Computed values

GGA-PBEsol gives Ru4Rh2CoIrAl8 (Cmmm) a ρ of 8.615 g/cm³, a mean nearest-neighbour distance of 2.547 Å, an a of 5.913 Å, a lattice constant b of 11.87 Å, a c-axis lattice parameter of 5.917 Å and a mean bond length between the Ir site and its 8 nearest neighbours of 2.574 Å. r²SCAN gives Pt3IrAl4 (R3) a volume per atom of 14.4 Å3/atom. GGA-PBEsol predicts that ordered MgS0.5Se0.5 (P-4m2) (-0.8% uniaxial strain along [001]) (remark: without LO-TO splitting) has a top zone-centre optical mode of 324 cm^-1. GGA-PBE gives Ta2O4S (C2/m) (at 6 GPa) a volume per atom of 19.8 Å3/atom. LDA predicts that a 2D sheet of ordered TiSnS3.5Se0.5 (+3.2% uniaxial strain along a shortest lattice vector, other dimensions held) has a N(E) within ~0.2 eV of EF of 0.155 states/eV per atom and a σ2D (uniaxial, tensile positive) of 2.052 N/m. r2SCAN+D3(BJ) gives ordered MgGe0.5Si0.5O3 (R3) (remark: doubtful: it includes the strain energy of another functional's geometry) an E_form of -2.75 eV per atom. GGA-PBE gives hcp Ti (-2.4% biaxial strain in the (0001) plane, other dimensions held) a mean nearest-neighbour distance of 2.855 Å, a minimum first-shell coordination distance d_min of Ti of 2.855 Å and a longest Ti–neighbour distance in the first coordination sphere of 2.868 Å. GGA-PBEsol predicts that Zr2SiPb (Pmn21) (-3% uniaxial strain along [010]) has an a of 4.018 Å, a lattice constant b of 7.182 Å, a c-axis lattice parameter of 5.678 Å, a ρ of 8.468 g/cm³, a mean nearest-neighbour distance of 2.749 Å and a minimum first-shell coordination distance d_min of Si of 2.709 Å.